Simulation summary

We ran r²SCAN on MgZnO2 (P3m1) and found that its computed bandgap is 2.13 eV. Experiment gives Mg0.5Zn0.5O (alloy) a band gap of 4.5 eV (film).
We ran PBEsol on germanium difluoride (Fm-3m, No. 225) and found that its lowest zone-centre optic mode frequency (negative when imaginary) is -104.2 1/cm, its mean electronic dielectric constant ε_∞ is 3.885, its polarization-averaged long-wavelength refractive index is 1.971 and its extraordinary minus ordinary refractive index is 0.000.
When Rb2FBr (P4/mbm) (-1% uniaxial strain along [100]) is calculated with PBE (remark: doubtful), the hole effective mass m_h* harmonically averaged over directions is 1.119 m0.
When nickel chromite (Fd-3m, No. 227) is calculated with PBEsol, the magnetic moment is 0.57 μB per atom. In experiments on it, the saturation moment per atom is 0.043 μB (spinel).